{"formula": "NiCoSi4", "sg": "P4/mmm, no. 123", "xc": "PBEsol", "atomic volume [Å3/atom]": 13}